| crystal | symmetry | case | functional | remark | result |
|---|---|---|---|---|---|
| NiCaN | P42/mmc, #131 | substitutional Pd impurity at the Ni site, 25% Pd substitution | r2SCAN meta-GGA | - | density of states N(E) averaged over approximately E_F ± 0.4 eV 0.471 states/eV per atom |
| ZrTi2Pt9 | P4/mmm | - | optB88-vdW | doubtful: the average over energy may be far from the value at the Fermi level itself, and can even change the other way | density of states N(E) averaged over approximately E_F ± 0.4 eV 0.597 states/eV per atom |
| Zr3Hf2C2N3 | Cm, #8 | neutral interstitial N, 30-atom simulation cell | DFT (PBEsol) | - | density of states N(E) averaged over approximately E_F ± 0.4 eV 0.253 states/eV per atom |
| rutile-type RuO2 | - | substitutional Re impurity at the Ru site, substitution level 1/8 | DFT-LDA | - | density of states N(E) averaged over approximately E_F ± 0.4 eV 0.737 states/eV per atom; cell spin magnetic moment 0.000 μB; largest atomic spin magnetic moment 0.000 μB |
| CuIrCa2N | P4/mmm, #123 | - | SG4 | - | density of states N(E) averaged over approximately E_F ± 0.4 eV 0.370 states/eV per atom |
| SnMo3S7Te | P3m1, #156 | - | rVV10 | - | density of states N(E) averaged over approximately E_F ± 0.4 eV 0.120 states/eV per atom; Voigt–Reuss–Hill shear modulus 24.05 GPa; Young's modulus (Voigt–Reuss–Hill average) 62.39 GPa; single-crystal elastic constant C11 169.7 GPa; single-crystal elastic constant C12 51.30 GPa; single-crystal elastic constant C13 12.41 GPa |
| Hf3Ti4TaN8 | R-3m | neutral Ti vacancy (site 2 of 2), 32-atom cell | r2SCAN meta-GGA | - | density of states N(E) averaged over approximately E_F ± 0.4 eV 0.336 states/eV per atom |
| HfSnS2Te2 | P3m1 | neutral Te-on-S antisite (next to 3 Hf), 24-atom cell | rVV10 | - | density of states N(E) averaged over approximately E_F ± 0.4 eV 0.360 states/eV per atom |